DFT results

1. BaSrTiSnO₆ (Pmmm, no. 47): LDA (remark: doubtful) CBM effective mass 1.64 m0